Calculated properties

amorphous InGaZnO4, O atom (bonded to 2 In, 1 Ga and 1 Zn; 2.87 Å from the defect) at interstitial H (charge -1; as a hydroxyl; nearest metals Zn at 2.4 Å, Zn at 2.5 Å, In at 2.6 Å, Zn at 3.0 Å and Ga at 3.4 Å) | HSE06 on r2SCAN geometries (remark: such values missed their lab check; a learned potential made the glass; metals trap two of the electrons, and in HSE06 such forms are almost never as stable as charge +1) | quadrupole coupling C_Q of ¹⁷O: -3.69 MHz